{"formula": "face-centred cubic Ir(001) / O / face-centred cubic Ir(001) stack with O at 3.4 × 10¹⁴ cm⁻²", "case": "sequence from the lowest layer up, close-packed atomic rows parallel to each other", "xc": "r²SCAN + Landauer transport", "remark": "this method missed its lab check on sharp joins of pure metals; an idealized interface", "ASR (area-specific resistance) [fΩ m²]": 0.207, "1 − T̄ (T̄ = mean electron transmission probability) [%]": 29.4, "G/A (Landauer) [×10¹⁵ S/m²]": 1.425}
{"formula": "the asymmetric 46.4° grain boundary (12 -11 5)/(16 -3 -5) (Σ29) in CsCl-type RhAl", "xc": "PBEsol + Landauer transport", "remark": "the same calculation in r2SCAN missed its lab check on pure metals' clean boundaries; a form of nearly equal energy has another resistance", "ASR (area-specific resistance) [fΩ m²]": 4.37, "⟨R⟩ for electrons impinging from the (12 -11 5) grain [%]": 65.0, "⟨R⟩ for electrons impinging from the (16 -3 -5) grain [%]": 67.0, "G/A (Landauer) [×10¹⁵ S/m²]": 0.1512}